Simulation summary

Compound & Symmetry & System & Functional & Remark & Result \\
\hline
ordered Hf$_{0.5}$Zr$_{0.5}$O$_{2}$ & P-1 & Zr-site Si, ordered structure, atoms exchanged with the bulk elements & DFT-HSE06 & a hybrid suits this metal reservoir poorly; not checked against measurements & E$_{f}$(q = -2, E$_{F}$ = E$_{VBM}$) 14.32 eV \\
diamond cubic elemental silicon & Fd-3m & substitutional Gd, optimal growth conditions for doping, Gd at -1.98 eV and Si at 0 eV on a chemical-potential scale where the pure elements are 0 & r²SCAN with HSE06 band edges & not converged with the cell's size; the guest's 4f shell is frozen; not checked against measurements & E$_{f}$(q = +1, E$_{F}$ = E$_{VBM}$) 3.90 eV; E$_{f}$(q = 0, E$_{F}$ = E$_{VBM}$) 4.42 eV; E$_{f}$(q = -1, E$_{F}$ = E$_{VBM}$) 5.14 eV; formation energy (E$_{F}$ = E$_{g}$/2) 4.42 eV \\
hafnium(IV) silicate & I4$_{1}$/amd & O-site P, optimal growth conditions for doping, P at 0 eV and O at -4.3 eV on a chemical-potential scale where the pure elements are 0 & r²SCAN with HSE06 band edges & an unsure finite-size correction; not checked against measurements & E$_{f}$(q = +5, E$_{F}$ = E$_{VBM}$) -9.58 eV; E$_{f}$(q = +4, E$_{F}$ = E$_{VBM}$) -6.48 eV; E$_{f}$(q = +3, E$_{F}$ = E$_{VBM}$) -4.09 eV \\
rock-salt magnesium monoxide & - & Mg-site Al, optimal growth conditions for doping, Al at 0 eV and Mg at -0.34 eV on a chemical-potential scale where the pure elements are 0 & r²SCAN with HSE06 band edges & not checked against measurements & E$_{f}$(q = +1, E$_{F}$ = E$_{VBM}$) -4.04 eV; formation energy (E$_{F}$ = E$_{g}$/2) -0.77 eV \\
ferroelectric lithium metatantalate & - & P at an interstitial site, under the most favourable growth conditions for the dopant, Δμ_P = -0.16 eV relative to the elemental phase & r²SCAN with HSE06 band edges & a lower state may be missing; not checked against measurements & E$_{f}$(q = +4, E$_{F}$ = E$_{VBM}$) -9.98 eV; E$_{f}$(q = +3, E$_{F}$ = E$_{VBM}$) -7.43 eV; E$_{f}$(q = +1, E$_{F}$ = E$_{VBM}$) 1.35 eV; E$_{f}$(q = 0, E$_{F}$ = E$_{VBM}$) 5.91 eV; E$_{f}$(q = -1, E$_{F}$ = E$_{VBM}$) 9.41 eV; E$_{f}$(q = -2, E$_{F}$ = E$_{VBM}$) 14.66 eV \\
cubic ceric oxide & - & Ce-site Si, optimal growth conditions for doping, Si at -4.05 eV and Ce at -6.16 eV on a chemical-potential scale where the pure elements are 0 & r²SCAN with HSE06 band edges & not checked against measurements & E$_{f}$(q = +4, E$_{F}$ = E$_{VBM}$) -1.43 eV; E$_{f}$(q = +3, E$_{F}$ = E$_{VBM}$) -1.00 eV; E$_{f}$(q = +2, E$_{F}$ = E$_{VBM}$) 0.26 eV; E$_{f}$(q = +1, E$_{F}$ = E$_{VBM}$) 2.04 eV; E$_{f}$(q = 0, E$_{F}$ = E$_{VBM}$) 2.73 eV; formation energy (E$_{F}$ = E$_{g}$/2) 2.73 eV \\
ordered Ga$_{0.125}$Al$_{0.875}$N & Cm & Ga-site Mo, alloy with ordered site occupancies, growth conditions best suited to forming the defect, μ_Mo − μ_Mo(elemental) = -0.16 eV, μ_Ga − μ_Ga(elemental) = -0.27 eV & r²SCAN with HSE06 band edges & an unsure finite-size correction; not checked against measurements & E$_{f}$(q = +3, E$_{F}$ = E$_{VBM}$) -3.06 eV; E$_{f}$(q = -3, E$_{F}$ = E$_{VBM}$) 19.28 eV \\
cubic yttrium sesquioxide & Ia-3 & Pd at an interstitial site, Δμ$_{i}$ = 0 for all elements, relative to the elemental phases & DFT-HSE06 & a lower state may be missing; a hybrid suits this metal reservoir poorly; not checked against measurements & E$_{f}$(q = 0, E$_{F}$ = E$_{VBM}$) 3.44 eV; E$_{f}$(q = -2, E$_{F}$ = E$_{VBM}$) 13.18 eV; E$_{f}$(q = -3, E$_{F}$ = E$_{VBM}$) 18.80 eV \\
monoclinic As2Se3 & P21/c & interstitial N, in the growth that favours it most, with chemical potentials relative to the elements of -1.03 eV for N & r²SCAN+rVV10 with HSE06 band edges & a lower state may be missing; not checked against measurements & E$_{f}$(q = -1, E$_{F}$ = E$_{VBM}$) 3.87 eV; E$_{f}$(q = -2, E$_{F}$ = E$_{VBM}$) 6.55 eV; E$_{f}$(q = -3, E$_{F}$ = E$_{VBM}$) 8.02 eV; formation energy (E$_{F}$ = E$_{g}$/2) 2.87 eV \\
IGZO & R3m & In-site Pt, optimal growth conditions for doping, Pt at 0 eV and In at -2.76 eV on a chemical-potential scale where the pure elements are 0 & r²SCAN with HSE06 band edges & not checked against measurements & E$_{f}$(q = +1, E$_{F}$ = E$_{VBM}$) -1.70 eV; E$_{f}$(q = -1, E$_{F}$ = E$_{VBM}$) 4.87 eV; formation energy (E$_{F}$ = E$_{g}$/2) -0.18 eV \\
monoclinic hafnium(IV) oxide & P2$_{1}$/c & Mo at an interstitial site, Δμ$_{i}$ = 0 for all elements, relative to the elemental phases & DFT-HSE06 & a lower state may be missing; an unsure finite-size correction; a hybrid suits this metal reservoir poorly; not checked against measurements & E$_{f}$(q = +6, E$_{F}$ = E$_{VBM}$) -7.80 eV \\
ordered Ge$_{0.25}$Si$_{0.75}$ & P-4m2 & Na at an interstitial site, ordered alloy, at the chemical-potential limit that minimizes the defect formation energy, μ_Na = -0.42 eV referenced to the element & r²SCAN with HSE06 band edges & a lower state may be missing; not checked against measurements & E$_{f}$(q = +1, E$_{F}$ = E$_{VBM}$) 1.26 eV; formation energy (E$_{F}$ = E$_{g}$/2) 1.72 eV \\
Al$_{7}$BN$_{8}$ & Cm & B-site In, alloy with ordered site occupancies, growth conditions best suited to forming the defect, μ_In − μ_In(elemental) = 0 eV, μ_B − μ_B(elemental) = -1.72 eV & r²SCAN with HSE06 band edges & the host itself is unstable; the chemical potentials are unsure; not converged with the cell's size; not checked against measurements & E$_{f}$(q = 0, E$_{F}$ = E$_{VBM}$) -1.26 eV; E$_{f}$(q = -1, E$_{F}$ = E$_{VBM}$) 3.99 eV; E$_{f}$(q = -2, E$_{F}$ = E$_{VBM}$) 8.41 eV; E$_{f}$(q = -3, E$_{F}$ = E$_{VBM}$) 14.25 eV; E$_{f}$(q = -4, E$_{F}$ = E$_{VBM}$) 19.56 eV; formation energy (E$_{F}$ = E$_{g}$/2) -1.26 eV \\
wurtzite beryllium monoxide & P6$_{3}$mc & Be-site Cu, optimal growth conditions for doping, Cu at -0.47 eV and Be at -4.85 eV on a chemical-potential scale where the pure elements are 0 & r²SCAN with HSE06 band edges & not checked against measurements & E$_{f}$(q = +2, E$_{F}$ = E$_{VBM}$) -0.07 eV; E$_{f}$(q = +1, E$_{F}$ = E$_{VBM}$) 0.24 eV; E$_{f}$(q = 0, E$_{F}$ = E$_{VBM}$) 1.97 eV; E$_{f}$(q = -1, E$_{F}$ = E$_{VBM}$) 6.13 eV; E$_{f}$(q = -2, E$_{F}$ = E$_{VBM}$) 16.12 eV; formation energy (E$_{F}$ = E$_{g}$/2) 1.35 eV \\
cubic scandium sesquioxide & Ia-3 & Sc-site Zr, site 8a, first shell 6 × O at 2.12 Å on average, in the dopant's best-case growth limit, with Zr at -0.41 eV and Sc at -1.53 eV versus their elemental reference phases & r²SCAN with HSE06 band edges + a polaron self-interaction correction & not checked against measurements & E$_{f}$(q = 0, E$_{F}$ = E$_{VBM}$) 0.72 eV \\
B-ditantalum pentoxide & - & Ta-site La, optimal growth conditions for doping, La at -9.36 eV and Ta at -8.07 eV on a chemical-potential scale where the pure elements are 0 & r²SCAN with HSE06 band edges & not converged with the cell's size; not checked against measurements & E$_{f}$(q = -2, E$_{F}$ = E$_{VBM}$) 8.32 eV; formation energy (E$_{F}$ = E$_{g}$/2) 3.58 eV \\
2H-molybdenum(IV) selenide & P6$_{3}$/mmc & Mo-site As, optimal growth conditions for doping, As at -0.34 eV and Mo at -2.27 eV on a chemical-potential scale where the pure elements are 0 & r²SCAN+rVV10 with HSE06 band edges & not converged with the cell's size; not checked against measurements & E$_{f}$(q = +1, E$_{F}$ = E$_{VBM}$) 2.79 eV \\
zinc-blende aluminum monophosphide & F-43m & Ti at an interstitial site, under the most favourable growth conditions for the dopant, Δμ_Ti = -1.31 eV relative to the elemental phase & r²SCAN with HSE06 band edges & a lower state may be missing; an unsure finite-size correction; not checked against measurements & E$_{f}$(q = +4, E$_{F}$ = E$_{VBM}$) -0.04 eV; E$_{f}$(q = +3, E$_{F}$ = E$_{VBM}$) 0.11 eV \\
c-boron monophosphide & - & Ni at an interstitial site, under the most favourable growth conditions for the dopant, Δμ_Ni = -0.43 eV relative to the elemental phase & r²SCAN with HSE06 band edges & a lower state may be missing; not checked against measurements & E$_{f}$(q = 0, E$_{F}$ = E$_{VBM}$) 3.23 eV; formation energy (E$_{F}$ = E$_{g}$/2) 3.23 eV \\
wurtzite zinc monoxide & P6$_{3}$mc & Fe at an interstitial site, under the most favourable growth conditions for the dopant, Δμ_Fe = 0 eV relative to the elemental phase & r²SCAN with HSE06 band edges & a lower state may be missing; not checked against measurements & E$_{f}$(q = +2, E$_{F}$ = E$_{VBM}$) -1.27 eV; E$_{f}$(q = +1, E$_{F}$ = E$_{VBM}$) 0.93 eV; formation energy (E$_{F}$ = E$_{g}$/2) 1.27 eV \\
ferroelectric lithium metaniobate & R3c & Cr at an interstitial site, under the most favourable growth conditions for the dopant, Δμ_Cr = -0.8 eV relative to the elemental phase & r²SCAN with HSE06 band edges & a lower state may be missing; the guest may have taken a host atom's site; not checked against measurements & E$_{f}$(q = +3, E$_{F}$ = E$_{VBM}$) -10.49 eV; formation energy (E$_{F}$ = E$_{g}$/2) -2.95 eV \\
galena (PbS) & Fm-3m & Sn on Pb's site, in the growth that favours it most, with chemical potentials relative to the elements of -0.53 eV for Sn and -0.82 eV for Pb & r²SCAN+rVV10 with HSE06 band edges & not checked against measurements & E$_{f}$(q = +2, E$_{F}$ = E$_{VBM}$) 0.03 eV; E$_{f}$(q = +1, E$_{F}$ = E$_{VBM}$) 0.49 eV; E$_{f}$(q = 0, E$_{F}$ = E$_{VBM}$) 0.23 eV; formation energy (E$_{F}$ = E$_{g}$/2) 0.23 eV \\
α-Al2O3 & R-3c & Ag on Al's site, with the pure elements as reservoirs & DFT-HSE06 & not checked against measurements & E$_{f}$(q = -2, E$_{F}$ = E$_{VBM}$) 17.05 eV \\
β-carborundum & - & C-site Hf, optimal growth conditions for doping, Hf at -1.65 eV and C at -0.52 eV on a chemical-potential scale where the pure elements are 0 & r²SCAN with HSE06 band edges & not converged with the cell's size; the defect may not keep this charge in a larger cell; not checked against measurements & E$_{f}$(q = -1, E$_{F}$ = E$_{VBM}$) 13.55 eV \\
cubic diamond (carbon) & - & Ru at an interstitial site, under the most favourable growth conditions for the dopant, Δμ_Ru = 0 eV relative to the elemental phase & r²SCAN with HSE06 band edges & a lower state may be missing; not converged with the cell's size; not checked against measurements & E$_{f}$(q = +1, E$_{F}$ = E$_{VBM}$) 17.42 eV; E$_{f}$(q = 0, E$_{F}$ = E$_{VBM}$) 19.88 eV; E$_{f}$(q = -1, E$_{F}$ = E$_{VBM}$) 23.65 eV; formation energy (E$_{F}$ = E$_{g}$/2) 19.88 eV \\
FeSi-type ruthenium monosilicide & - & Ta at an interstitial site, under the most favourable growth conditions for the dopant, Δμ_Ta = -0.8 eV relative to the elemental phase & r²SCAN with HSE06 band edges & an unsure finite-size correction; a lower state may be missing; not checked against measurements & E$_{f}$(q = +2, E$_{F}$ = E$_{VBM}$) 5.71 eV \\
rhombohedral diantimony tritelluride & - & Te-site Cl, site 3a, first shell 6 × Sb at 3.17 Å on average, in the dopant's best-case growth limit, with Cl at -1.46 eV and Te at -0.22 eV versus their elemental reference phases & r²SCAN+rVV10 with HSE06 band edges + a hydrogenic model with r²SCAN's band mass & an unsure finite-size correction; not checked against measurements & E$_{f}$(q = 0, E$_{F}$ = E$_{VBM}$) 0.62 eV \\
Ta3N5 & Cmcm & S on N's site, on the 8f site with 3 Ta neighbours at a mean 2.01 Å, with chemical potentials relative to the elements of -0.98 eV for S and -1.02 eV for N & r²SCAN with HSE06 band edges + a hydrogenic model with r²SCAN's band mass & not converged with the cell's size; not checked against measurements & E$_{f}$(q = 0, E$_{F}$ = E$_{VBM}$) 1.80 eV \\
zinc-blende GeSi & F-43m & Ce on Ge's site, with the pure elements as reservoirs & DFT-HSE06 & not converged with the cell's size; a hybrid suits this metal reservoir poorly; not checked against measurements & E$_{f}$(q = +1, E$_{F}$ = E$_{VBM}$) 1.19 eV \\
Si2CN4 & Aea2 & H on N's site, on the 8b site with 1 C neighbours at a mean 1.21 Å, with chemical potentials relative to the elements of -0.71 eV for H and 0 eV for N & r²SCAN with HSE06 band edges & the host itself is unstable; the chemical potentials are unsure; not checked against measurements & E$_{f}$(q = +2, E$_{F}$ = E$_{VBM}$) 0.80 eV; E$_{f}$(q = +1, E$_{F}$ = E$_{VBM}$) 2.40 eV; E$_{f}$(q = 0, E$_{F}$ = E$_{VBM}$) 3.03 eV; E$_{f}$(q = -1, E$_{F}$ = E$_{VBM}$) 7.88 eV; E$_{f}$(q = -2, E$_{F}$ = E$_{VBM}$) 12.36 eV; formation energy (E$_{F}$ = E$_{g}$/2) 3.03 eV \\
zinc-blende aluminium arsenide & F-43m & Al-site Er, optimal growth conditions for doping, Er at -3.52 eV and Al at -1.25 eV on a chemical-potential scale where the pure elements are 0 & r²SCAN with HSE06 band edges & the defect may not keep this charge in a larger cell; the guest's 4f shell is frozen; not checked against measurements & E$_{f}$(q = -1, E$_{F}$ = E$_{VBM}$) 4.68 eV \\
cubic strontium titanium trioxide & Pm-3m & Ti-site Cu, optimal growth conditions for doping, Cu at -0.47 eV and Ti at -8.87 eV on a chemical-potential scale where the pure elements are 0 & r²SCAN with HSE06 band edges & not checked against measurements & E$_{f}$(q = -1, E$_{F}$ = E$_{VBM}$) 2.28 eV; E$_{f}$(q = -2, E$_{F}$ = E$_{VBM}$) 4.09 eV; E$_{f}$(q = -3, E$_{F}$ = E$_{VBM}$) 7.11 eV; formation energy (E$_{F}$ = E$_{g}$/2) 0.62 eV \\